monoclinic Na2PuSe3 (C2/m, No. 12); r2SCAN+rVV10; hole effective mass along [010] 0.80 m0; a-axis hole effective mass 6.3 m0
tetragonal Ti3Pt4Bi4 (I-42m, No. 121); r2SCAN; basal-plane hole effective mass 0.45 m0; c-axis hole mass mh,c 31 m0
rhombohedral LaAgPoS (R-3m, No. 166); r2SCAN+rVV10; basal-plane hole effective mass 0.61 m0; c-axis hole mass mh,c 2.9 m0
monoclinic Rb2H2P2O6·2H2O (P21/c, No. 14); r2SCAN; hole effective mass along [010] 7.0 m0; c-axis hole mass mh,c 10 m0
Ag3In(AsO4)2 (C2/m); r2SCAN; effective hole mass along a direction tilted 13° from the normal to the a–b plane 2.6 m0; hole effective mass along [010] 5.2 m0; hole effective mass mh* at 13° from [100] 11 m0
wurtz-kesterite Ag2CdSnS4; r2SCAN+rVV10; hole effective mass along [010] 1.0 m0; effective hole mass along a direction tilted 5° from the normal to the a–b plane 1.4 m0; hole effective mass mh* at 5° from [100] 1.6 m0
monoclinic WO2(TeO3) (Cc, No. 9); r2SCAN; hole effective mass mh* at 5° from [100] 1.0 m0; hole effective mass along [010] 1.3 m0; effective hole mass along a direction tilted 5° from the normal to the a–b plane 3.4 m0
trigonal Cs2LiRhI6 (P-3m1, No. 164); r2SCAN+rVV10; basal-plane hole effective mass 1.1 m0; c-axis hole mass mh,c 1.9 m0
CsPbBrCl2 (P4/mbm); r2SCAN+rVV10; basal-plane hole effective mass 0.37 m0; c-axis hole mass mh,c 0.19 m0
tetragonal MgCr5S8 (I-4m2, No. 119); r2SCAN; basal-plane hole effective mass 1.8 m0; c-axis hole mass mh,c 4.8 m0
C12H15N5O3 (P-1); r2SCAN+rVV10; hole eff. mass (10° from [111]) 27 m0; hole eff. mass (17° from [1−10]) 43 m0
RbBiS2 (R-3m); r2SCAN+rVV10; basal-plane hole effective mass 1.1 m0; c-axis hole mass mh,c 5.4 m0